Computed values

When the (11-20) surface of In3Ga2As2Sb3 (R3m) (8.8 Å film) is calculated with LDA, the electron affinity is 4.08 eV.